Computed values

With r2SCAN, we obtain for tetragonal P42/nmc Hf0.5Zr0.5O2 with Ge substituting 6.25% of the cations (clamped to the polar phase's (111) plane at 0% biaxial strain, in its own lowest orientation, one quasi-random Hf15Zr15Ge2O64 cell) (remark: not checked against measurements; the tetragonal cell has distorted in this method) a pseudocubic short-axis length of 5.057 angstrom, a bpc (apc ≤ bpc ≤ cpc) of 5.083 angstrom and a longest cell edge in the pseudocubic setting of 5.259 angstrom.

Calculations on the gas-phase dissociation GaMe(dmae)⁺ → GaMe + dmae⁺ (rearranged) (dmae: 2-dimethylaminoethoxo) with ωB97M-V//ωB97X-D3(BJ) (remark: not checked against measurements) yield a 0 K dissociation energy of 2.50 eV.

With B2GP-PLYP-D3(BJ)//ωB97X-D3(BJ), we obtain for the removal of OH from gaseous Pb(OH)4 to leave Pb(OH)3 (remark: not checked against measurements) a bond dissociation energy D_0 of 2.42 eV.

With rev-vdW-DF2, we obtain for SiH3SiH2 adsorbed on Ru(0001) precovered with 2.5 acac per nm² (1.59 nm² cell, acac: acetylacetonate) (remark: this method missed its lab check on clean surfaces; an adsorbate has partly split; an adsorbed state may be short-lived; the clean surface's cell may differ in width) a ΔE_ads relative to the clean surface (positive = weaker adsorption) of 1.06 eV.

With r2SCAN, we obtain for an O atom (neighbours Ga at 1.90 Å (which has 4 O), In at 2.13 Å (4 O), Ga at 2.19 Å (5 O), In at 2.37 Å (6 O); 2.39 Å from the defect) at interstitial H (charge 0; as H on metal; nearest metals In at 2.3 Å, Ga at 2.3 Å, In at 2.4 Å, Ga at 2.4 Å and Ga at 2.9 Å) in amorphous In-Ga-Zn oxide (In:Ga:Zn = 2:2:1) (remark: a learned potential made the glass; this form is never the stable one in HSE06) an integrated s spin density within the atom's PAW sphere of 0.003 electrons and a p-orbital spin population in the atom's PAW sphere of 0.071 electrons.

Calculations on aqueous [Y(C2H4NO2)(H2O)6]²⁺ (dodecahedral, singlet, ligand bound by 1 amine N and 1 carboxyl O; ligand, in any protonation state: glycinate) with ωB97M-V/SMD//B3LYP-D4 with 12 explicit outer waters yield a total intrinsic atomic orbital (IAO) charge on the outer waters of 0.57 e.

With ωB97M-V//ωB97X-D3(BJ), we obtain for the gas-phase reaction e + PbCl → Cl⁺ + Pb + 2e (remark: not checked against measurements; an atom's spin-orbit lowering may be too small) a 0 K thermochemical threshold energy of 16.28 eV.

With r²SCAN+rVV10, we obtain for the reaction O(surface) + Br2(g) → 2 Br(surface) + 1/2 O2(g) on a-TiO2(101) (a = anatase), initially bare, with 3.4 O per nm² each replaced by 2 Br (1.16 nm² cell) (remark: not checked against measurements) a mean reaction energy between zero coverage and this coverage of 0.51 eV.

With transition-state theory on r²SCAN+rVV10, we obtain for the etch step (*Si)2(*SiH)Si(OH) + H2O(g) → (*Si)(*SiH)Si(OH)2 + *SiH (H2O breaking the Si-Si back bond) on hydrogen-passivated Si(100)-2×1 surface with one hydrogen atom on each dimer atom (1.18 nm² cell) (remark: this method missed its lab check on barriers) a log10 reaction rate (s⁻¹ per free site, from gas, 1 Torr, 25 °C) of -16.8, a log10 reaction rate (s⁻¹ per free site, from gas, 1 Torr, 250 °C) of -8.9, a log10 reaction rate (s⁻¹ per free site, from gas, 1 Torr, 600 °C) of -4.6, a base-10 logarithm of the first-order rate constant in s⁻¹ for reaction of the adsorbed reactant at 25 °C of -14.7, a base-10 logarithm of the first-order rate constant in s⁻¹ for reaction of the adsorbed reactant at 250 °C of -3.7 and a base-10 logarithm of the first-order rate constant in s⁻¹ for reaction of the adsorbed reactant at 600 °C of 2.2.

With optB88-vdW//rev-vdW-DF2, we obtain for Rh(CH3C(O)CC(CH3)O)(CO)2 adsorbed on Al/Rh-terminated RhAl(110) (remark: the same calculation in rev-vdW-DF2 missed its lab check) a reaction energy to form it from solid rhodium and gaseous CH4, H2O and H2 of 6.68 eV.

With transition-state theory on PBE0-D3(BJ), we obtain for the gas-phase reaction AsH2(nPr) → AsH + C3H8 (remark: not checked against measurements; the products need a change of spin) a log10 of the high-pressure-limit unimolecular rate constant k∞ in s⁻¹ at 200 °C of -8.7, a log10 of the high-pressure-limit unimolecular rate constant k∞ in s⁻¹ at 300 °C of -4.9 and a log10 of the high-pressure-limit unimolecular rate constant k∞ in s⁻¹ at 400 °C of -2.1.

With transition-state theory on ωB97M-V//r²SCAN+rVV10, we obtain for Mo(CO)6 adsorbed on a full inhibitor layer of hexanethiol (bound by HexSH + OH* → C6H13S* + H2O; 4.5 per nm²), less one molecule per cell, on a-Al2O3 slab with 7.2 surface OH per nm² (1.11 nm² cell, gas at 10 Pa) (remark: not checked against measurements; one patch of a glass that a learned potential made; the slab has a lower form; with estimated vibrations) a log10 of the fractional coverage of physisorbed or chemisorbed intact molecules in equilibrium with the gas at 250 °C, not counting reactions of -7.7.